{"compound": "Si2WZr", "space_group": "P21/m", "system": "at the lattice parameters of WTiSi2", "method": "HSE12s", "calculated band gap [eV]": 0.0}
{"compound": "Mg2ZnO3", "space_group": "I4/mmm", "system": "+1.6% uniaxial strain along [001], other dimensions held", "method": "LDA", "calculated band gap [eV]": 2.3}
{"compound": "Mg2HgZn2Se5", "space_group": "I-4m2", "system": "at 2 GPa", "method": "HISS+SOC", "calculated band gap [eV]": 2.3}
{"compound": "SrSn4Se2S3", "space_group": "Immm", "method": "GGA-PBEsol", "calculated band gap [eV]": 0.0}